compound, space group, system, method, remark, result
ordered Hf0.25Ti0.25Zr0.5O2, I-42m, -1.5% uniaxial strain along [001], r2SCAN, -, a-axis lattice constant 5.044 Å; cell length c 10.25 Å; crystal density 6.835 g/cm³; mean distance to the closest neighbouring atom 1.983 Å; shortest Ti–neighbor distance in the first coordination shell 1.857 Å; longest center-to-vertex distance in the Ti coordination polyhedron 1.857 Å
ordered OsGe0.25Si0.75, R3, -, PBEsol, doubtful, hole effective mass (harmonic mean over directions) 1.025 m0
Ga3B2N5, I-4m2, -, r2SCAN, -, hole effective mass (harmonic mean over directions) 0.514 m0
Ir3Co7, P3m1, at 5 GPa, PET-OMat-S (machine-learned potential), -, volume per atom 12.0 A^3/atom
Ge3Si, P-4m2, -, r2SCAN, -, formation enthalpy 0.01 eV per atom
InBN2, P3m1, -, PBEsol, -, conduction-band effective mass 0.18 m0
TiAu2, I4/mmm, +0.8% biaxial strain in the (001) plane, PBEsol, -, lowest zone-center optical phonon frequency (negative if imaginary) 117.1 1/cm
B27 titanium monosilicide, -, -, r2SCAN, without LO-TO splitting, top zone-centre optical mode 464 1/cm